| Formula | System | Theory | Remark | Quadrupole coupling C_Q of ¹⁷O [MHz] | Field-gradient asymmetry η |
|---|---|---|---|---|---|
| amorphous gallium-zinc oxide (1:1 Ga:Zn) | O atom (of a hydroxyl; neighbours Zn at 1.92 Å (which has 4 O), Zn at 2.11 Å (4 O), Zn at 2.21 Å (4 O); H at 0.976 Å; 0.98 Å from the defect) at interstitial H (charge +1; as a hydroxyl; nearest metals Zn at 2.4 Å, Zn at 2.4 Å, Zn at 2.4 Å, Zn at 2.7 Å and Ga at 2.7 Å) | LAK on r2SCAN geometries | such values missed their lab check; a learned potential made the glass | -6.32 | 0.65 |